Simulation summary

When vacancy-compensated Sc-doped Pca2₁ HfO$_{2}$, Sc on 6.25% of cation sites and vacancies on 1.56% of O sites (unstressed, disorder represented by a single Hf$_{30}$Sc$_{2}$O$_{63}$ quasirandom cell) is calculated with r2SCAN+rVV10, the effective coordination number around Sc is 6.2, the mean bond length around Sc is 2.135 Å, the effective coordination number around Hf is 6.7, the mean bond length around Hf is 2.128 Å, the effective coordination number around O is 3.4 and the mean bond length around O is 2.127 Å.
When the reaction Ru(Me-amd)(CO)* → Ru(CO)* + Me-amd* on Ru(10-15) (Me-amd: N,N'-dimethylacetamidinate) is calculated with harmonic transition-state theory on RPBE//rev-vdW-DF2, the log10(k$_{1}$/s⁻¹), forward step, T = 200 °C is 6.9, the log10(k$_{1}$/s⁻¹), forward step, T = 300 °C is 8.0, the log10(k$_{1}$/s⁻¹), forward step, T = 400 °C is 8.8 and the lg(k$_{rev}$/s⁻¹) at 300 °C, site-normalised, unit coverages is 4.5.
When an O atom (bonded to 2 In and 2 Ga at 1.83 to 2.24 Å) in amorphous indium-gallium oxide (1:2 In:Ga) (defect-free, melt-quenched sample 2) is calculated with r2SCAN with semicore states (remark: such values missed their lab check; a learned potential made the glass), the C_Q(¹⁷O) is -2.54 MHz.
We ran DFT-HSE06 on the point defect Fe$_\text{i}$ in β-Ga$_{2}$O$_{3}$ in C2/m (remark: a lower state may be missing; less sure for a partly filled d or f shell; the host's gap may be too narrow; this method missed its lab check) and found that its transition level ε(3+/2+) measured from the VBM is 2.10 eV, its transition level ε(3+/2+) measured down from the CBM is 2.12 eV, its transition level ε(2+/1+) measured from the VBM is 3.45 eV and its transition level ε(2+/1+) measured down from the CBM is 0.77 eV.
When TiSi2 in Fddd (C54 structure, axes b < a < c, in tension along [011], other stresses relaxed) is calculated with DFT-PBEsol, the true stress at 1% tensile strain is 3.31 GPa, the true stress at 2.5% tensile strain is 7.86 GPa, the true stress at 5% tensile strain is 14.1 GPa, the true stress at 7.5% tensile strain is 19.4 GPa and the true stress at 10% tensile strain is 23.5 GPa.
We ran transition-state theory on optB88-vdW//r2SCAN+rVV10 on the reaction CH3S* → CH3* + S* at a full inhibitor layer of methanethiol (bound by MeSH → CH3S* + ½ H2; 6.2 per nm²) on bare TiN(100) surface (1.78 nm² supercell) (remark: r2SCAN+rVV10 missed its lab check on layers' densities and losses) and found that its activation energy of the forward reaction from the local Arrhenius slope at 250 °C is 1.69 eV, its decadic logarithm of the rate constant for the forward step in s⁻¹ at 250 °C is -3.8 and its log10 of the gross forward rate per site in s⁻¹ at 250 °C, not corrected for the reverse reaction is -3.8.
We ran transition-state theory on r2SCAN+rVV10 with RPBE's prefactor on a single Fe adatom on Ni(111) (remark: this method missed its lab check on barriers; only a scale, as the barrier is under 3 kT) and found that its k$_{hop}$ per path along the easiest direction (T = 250 °C) is 2.5e+11 s⁻¹ and its k$_{hop}$ per path along the easiest direction (T = 400 °C) is 4.2e+11 s⁻¹.
We ran transition-state theory on HSE06-D3(BJ)//r2SCAN+rVV10 on the ligand transfer F* + AlCl(CH3)2 → Cl* + AlF(CH3)2, which hands Cl to a top Zn atom (originally bonded to 4 F and 1 O) on fluorinated wurtzite ZnO (10$\bar{1}$0) surface with an F coverage of 11.9 nm⁻² (1.34 nm² surface cell) (remark: r2SCAN+rVV10 missed its lab check on barriers; a higher saddle may lie on the way; a lower path may exist; the products lie above the transition state; the surface is metastable, as it has a lower form) and found that its log10 k$_{ads}$→TS (s⁻¹) at 150 °C, adsorbed state as reactant is 8.5, its log10 k$_{ads}$→TS (s⁻¹) at 250 °C, adsorbed state as reactant is 9.3 and its log10 k$_{ads}$→TS (s⁻¹) at 350 °C, adsorbed state as reactant is 9.8.
We ran DFT-r2SCAN on an O atom (bonded to 1 In and 3 Zn; 3.38 Å from the defect) at interstitial H (charge +1; as a hydroxyl; nearest metals In at 2.6 Å, In at 2.7 Å, Zn at 3.0 Å, Zn at 3.6 Å and Zn at 3.8 Å) in amorphous InGaZnO4 of low density (4.75 g/cm³) (remark: not checked against measurements; a learned potential made the glass; without the cell's charged background, about 0.2 eV higher per unit of positive charge; with the core hole its sign may differ) and found that its initial-state chemical shift of the O 1s binding energy from its mean in the defect-free film is -0.51 eV and its initial-state O 1s core-level binding energy shift relative to the same atom in the defect-free structure is 0.03 eV.
We ran LAK ΔSCF on r2SCAN geometries on an O atom (bonded to 3 W at 2.09 to 2.15 Å and 1 Hf at 2.25 Å; 1.4 Å outside the electrode's outer plane) in a stack of amorphous HfO2 between W(110) electrodes with 6.2 more O per nm² (remark: atoms' shifts narrowly missed their lab check; one small model of the interface; the stack has a lower, rebuilt form; the shift's zero is unsure by a few tenths of an eV) and found that its ΔE$_{B}$(O 1s) relative to the a-HfO$_{2}$ average taken 3–5.5 Å from the metal electrode is -0.05 eV.
We ran PBEsol ΔSCF on r2SCAN+rVV10 geometries on a surface Al atom (bonded to 3 O, and to 2 F of the adsorbate; 0.9 Å below the adsorbate-free surface's top heavy atom) beside reacted XeF2 (split into Xe (with no bond to the surface) and 2 × F (on Al)) on OH-terminated amorphous Al$_{2}$O$_{3}$ (7.2 OH nm⁻²) (0.90 nm⁻² coverage) (remark: its lab check passed, but had no case like this; one small patch, and a learned potential made the glass; the surface is metastable, as it has a lower form; other products may be lower) and found that its Al 2p3/2 binding energy shift relative to the substrate peak is 1.02 eV.
We ran DFT-PBEsol on wurtzite AlN alloyed with Be and Hf at 4.17% and 4.17% of the cation sites, respectively (unstressed, disorder represented by a single Al$_{44}$Be$_{2}$Hf$_{2}$N$_{48}$ quasirandom cell) (remark: the same calculation in r2SCAN+rVV10 missed its lab check) and found that its optical dielectric constant normal to the c-axis is 4.71 and its ion-clamped dielectric constant parallel to c is 4.97.
When HN(CH3)2 adsorbed on Mo(111) is calculated with rev-vdW-DF2, the ΔZPE_ads is 0.06 eV, the net charge of the adsorbed species by Bader analysis is 0.01 e, the ΔΦ (after minus before adsorption) at one adsorbate per 1.2 nm² is -0.69 eV and the highest adsorbate normal-mode frequency (harmonic approximation) is 3294 1/cm.
When the reaction Ru(chd)(CO)3 → RuC9H8O3(NH2)* (in which the surface's Si-N bond parts, with what it took from the surface in brackets; Ru(chd)(CO)3 = tricarbonyl(1,3-cyclohexadiene)ruthenium) on amorphous Si3N4 with 4.3 NH2 and 4.3 NH per nm² (1.16 nm² cell, gas at 10 Pa) is calculated with transition-state theory on optB88-vdW//r2SCAN+rVV10 (remark: r2SCAN+rVV10 missed its lab check on sticking probabilities; its edge-sharing tetrahedra may be unusually reactive; one patch of a glass that a learned potential made; the slab has a lower form; with estimated vibrations), the log10 k$_{fwd}$ (k$_{fwd}$ in s⁻¹, adsorbed reactant) at 250 °C is -5.5.
When a Ga atom (neighbours O at 1.80, 1.84 and 1.87 Å; nearest metal Ga at 2.94 Å; 1.86 Å from the defect) with the most spin in its sphere at an O vacancy (charge +1; the missing O was bonded to 1 In and 2 Ga; nearest metals Ga at 1.8 Å, Ga at 1.9 Å, In at 2.2 Å, Ga at 3.0 Å and Ga at 3.2 Å) in a-In–Ga–Zn–O with cation ratio In:Ga:Zn = 1:4:1 is calculated with HSE06 on r2SCAN geometries (remark: not checked against measurements; a learned potential made the glass; this method's Ga and In couplings were 30 to 70% too small in two measured radicals; the isotropic part lacks core polarization; this form is never the stable one in HSE06), the ⁶⁹Ga isotropic hyperfine coupling constant is 1139 MHz, the principal value of A(⁶⁹Ga) with the smallest magnitude is 1075 MHz, the intermediate-magnitude principal value of the ⁶⁹Ga hyperfine tensor is 1077 MHz and the largest-magnitude ⁶⁹Ga A-tensor principal component is 1263 MHz.
We ran HISS on extra O atom at an interstitial site near the amorphous Al$_{2}$O$_{3}$/amorphous InGa$_{3}$Zn$_{2}$O$_{8}$ interface (on the a-Al$_{2}$O$_{3}$ side, 2.9 Å from interface 2, bonds: 2 O at charge +2, 3 Al at charge -2) (remark: one site in one model; a metastable level in HSE06; the same calculation in HSE06 missed its lab check) and found that its thermodynamic transition level ε(-1/-2) relative to the valence band maximum of amorphous InGa$_{3}$Zn$_{2}$O$_{8}$ is 2.68 eV.